Simulation summary

With rev-vdW-DF2, we obtain for an ordered monolayer of the aminosilane C22H49NSi (O-H* + R-SiMe2(NMe2) → O-SiMe2R* + HNMe2, R = octadecyl) on hydroxylated wurtzite ZnO(0001), with 5.6 bridging OH per nm² (2.77 molecules per nm², 1 per cell) (remark: this kind of calculation missed its lab check; the polar slab has an unscreened field) a coating thickness t (highest atom of the surface before coating to highest atom of the monolayer, H ignored) of 14.4 Å.